Simulation summary

At the r²SCAN+rVV10 level, monoclinic Mn4CoIr3Si4 (Pm, #6) shows a density of states within about 0.4 eV of the Fermi level of 0.343 states/eV per atom, a spin polarisation near the Fermi level of -19.11 % and a largest spin moment on one atom of 3.523 μB.